Within LAK, Cr$_{3}$NiAs$_{4}$ in No. 164 (remark: doubtful: it includes the strain energy of another functional's geometry) is found to have a heat of formation of -0.24 eV per atom.
Hf$_{3}$SiO$_{4}$ in No. 44 was studied in DFT (LDA), where its density of states within about 0.2 eV of the Fermi energy equals 0.366 states/eV per atom.
Measurements on CaF2 (Fm-3m) find a static permittivity of 6.64 (303 K). Within DFT-PBE, CaF$_{2}$ in No. 26 is found to have an ε(0) of 9.1.
Within DFT (r2SCAN), ordered Sn$_{0.4}$Si$_{0.6}$O$_{2}$ in No. 5 is found to have a ρ of 2.048 g cm⁻³, an average nearest-neighbour interatomic distance of 1.679 Å, a unit-cell edge length a of 11.14 Å, a lattice parameter b of 12.60 Å, a c lattice constant of 7.667 Å and a conventional unit cell angle β of 133.5 deg.